{"formula": "CsKCrF5", "sg": "Cmcm", "xc": "DFT (r2SCAN)", "total magnetic moment per atom [Bohr magnetons per atom]": 0.38}
{"formula": "InS (indium monosulfide)", "sg": "#186", "xc": "DFT (PBE)", "remark": "doubtful: it includes the strain energy of another functional's geometry", "relative total energy (Pnnm phase taken as zero) [meV per atom]": 212.3}